DFT results

a test of r2SCAN+rVV10's magnetic order (no splitting calculated) predicts that LiMn4P3 (I-4m2) has a mean altermagnetic splitting in HSE06 of 0.000 eV.
a study of an altermagnet's splitting in HSE06 (with r2SCAN+U's k-mesh correction) predicts that orthorhombic CoTeO₃ (cobalt(II) tellurite) (Pnma) has a mean altermagnetic splitting in HSE06 of 0.025 eV.
a test of r2SCAN's magnetic order (no splitting calculated) gives LiOsF6 (R-3) a mean altermagnetic splitting in HSE06 of 0.000 eV.
a study of an altermagnet's splitting in HSE06 (with r2SCAN's k-mesh correction) predicts that monoclinic Cu₄Cs₂ClF₁₁ (P2/c) (remark: from a coarse k-mesh) has a mean altermagnetic splitting in HSE06 of 0.012 eV.
a test of r2SCAN+U's magnetic order (no splitting calculated) predicts that orthorhombic FeCr₂O₄ (ferrous chromite) (Cmcm) has a mean altermagnetic splitting in HSE06 of 0.000 eV.
a test of r2SCAN's magnetic order (no splitting calculated) gives orthorhombic FeCu₂SiS₄ (Pmn2₁) a mean altermagnetic splitting in HSE06 of 0.000 eV.
a study of an altermagnet's splitting in HSE06 (with r2SCAN+U's k-mesh correction) gives orthorhombic MnNiCl₄ (P2₁2₁2) a mean altermagnetic splitting in HSE06 of 0.071 eV.
a study of an altermagnet's splitting in HSE06 (with r2SCAN+U's k-mesh correction) gives tetragonal FeCoF₄ (I4₁md) (remark: from a coarse k-mesh) a mean altermagnetic splitting in HSE06 of 0.008 eV.
a test of r2SCAN's magnetic order (no splitting calculated) gives orthorhombic CrLaS₃ (Pnma) a mean altermagnetic splitting in HSE06 of 0.000 eV.
a test of r2SCAN+U's magnetic order (no splitting calculated) predicts that ZnFeGe2O6 (C2/c) has a mean altermagnetic splitting in HSE06 of 0.000 eV.
a study of an altermagnet's splitting in HSE06 (with r2SCAN+U's k-mesh correction) gives orthorhombic FeZnCsF₆ (Imma) a mean altermagnetic splitting in HSE06 of 0.081 eV.
a test of r2SCAN+U's magnetic order (no splitting calculated) gives Cr2MoO5(OH) (Pmn21) a mean altermagnetic splitting in HSE06 of 0.000 eV.
a study of an altermagnet's splitting in HSE06 (with r2SCAN's k-mesh correction) predicts that monoclinic GaCuLaBaO₅ (Cc) (remark: from a coarse k-mesh) has a mean altermagnetic splitting in HSE06 of 0.010 eV.
a study of an altermagnet's splitting in HSE06 (with r2SCAN's k-mesh correction) predicts that monoclinic CuMnO₂H₂F₂ (Cc) (remark: from a coarse k-mesh) has a mean altermagnetic splitting in HSE06 of 0.075 eV.
a study of an altermagnet's splitting in HSE06 (with r2SCAN+U+rVV10's k-mesh correction) gives MgMnCl4 (Fdd2) (remark: from a coarse k-mesh) a mean altermagnetic splitting in HSE06 of 0.074 eV.
a test of r2SCAN+U's magnetic order (no splitting calculated) predicts that BaNiF4 (Cmc21) has a mean altermagnetic splitting in HSE06 of 0.000 eV.
a study of an altermagnet's splitting in HSE06 (with r2SCAN+rVV10's k-mesh correction) gives tetragonal Mn₂BeCs₂Se₄ (P4₂/nnm) (remark: from a coarse k-mesh) a mean altermagnetic splitting in HSE06 of 0.112 eV.
a study of an altermagnet's splitting in HSE06 (with r2SCAN+U's k-mesh correction) gives RbCr2F6 (C2/c) (remark: from a coarse k-mesh) a mean altermagnetic splitting in HSE06 of 0.036 eV.
a study of an altermagnet's splitting in HSE06 (with r2SCAN's k-mesh correction) gives tetragonal TlMn₂SbTe (I4mm) a mean altermagnetic splitting in HSE06 of 0.156 eV.
a study of an altermagnet's splitting in HSE06 (with r2SCAN's k-mesh correction) gives orthorhombic VPSe₃ (vanadium phosphorus triselenide) (Cmc2₁) (remark: from a coarse k-mesh) a mean altermagnetic splitting in HSE06 of 0.007 eV.
a study of an altermagnet's splitting in HSE06 (with r2SCAN+rVV10's k-mesh correction) gives CdMn2O4 (I41/amd) a mean altermagnetic splitting in HSE06 of 0.092 eV.
a test of r2SCAN+U+rVV10's magnetic order (no splitting calculated) predicts that orthorhombic FeCl₂ (iron dichloride) (Cmc2₁) has a mean altermagnetic splitting in HSE06 of 0.000 eV.
a test of r2SCAN+U+rVV10's magnetic order (no splitting calculated) predicts that tetragonal CoAg₂I₄ (I4̄2m) has a mean altermagnetic splitting in HSE06 of 0.000 eV.
a test of r2SCAN+U's magnetic order (no splitting calculated) gives tetragonal RuMn₂O₆ (P4₂/mnm) a mean altermagnetic splitting in HSE06 of 0.000 eV.